SG4 gives Zr$_4$Ag$_3$AuZn$_8$ (Imm2, #44) (remark: doubtful: it includes the strain energy of another functional's geometry) a formation energy referenced to the Cmcm phases of ZrAuZn$_2$ and ZrAgZn$_2$ of 1.053 meV/atom.

PET-OMAD-S (machine-learned potential) gives Zr$_2$AgAuZn$_4$ (Amm2, #38) a formation energy referenced to the Cmcm phases of ZrAuZn$_2$ and ZrAgZn$_2$ of 0.503 meV/atom.